With r2SCAN+rVV10, we obtain for a free-standing (100) slab of monoclinic (P21/c) Hf<sub>0.5</sub>Zr<sub>0.5</sub>O<sub>2</sub> with 4 cation layers (interleaved Hf and Zr atomic planes, adsorbate-free) (remark: not checked against measurements) a layer-averaged bond length for cation layer 1 (layer 1 outermost, both faces averaged) of 2.078 Å and a layer-averaged bond length for cation layer 2 (layer 1 outermost, both faces averaged) of 2.130 Å.
Calculations on a slab model of the antipolar orthorhombic Pbca HfO<sub>2</sub> (011) surface (free-standing, 8 cation layers) (Miller indices referred to a 10.0 × 5.2 × 5.0 Å cell, clean surface) with r2SCAN+rVV10 (remark: not checked against measurements) yield a layer-averaged bond length for cation layer 1 (layer 1 outermost, both faces averaged) of 2.035 Å, a layer-averaged bond length for cation layer 2 (layer 1 outermost, both faces averaged) of 2.126 Å, a layer-averaged bond length for cation layer 3 (layer 1 outermost, both faces averaged) of 2.137 Å and a layer-averaged bond length for cation layer 4 (layer 1 outermost, both faces averaged) of 2.134 Å.